## GaIn₄Ba₅ [P4/mmm, No. 123]
r2SCAN results
number of electrons in occupied 4s states per Ga atom: 1.7
gallium 4s band centre (filled states only, Fermi level at zero): -5.61 eV
number of electrons in occupied 4p states per Ga atom: 2.6
gallium 4p band centre (filled states only, Fermi level at zero): -1.15 eV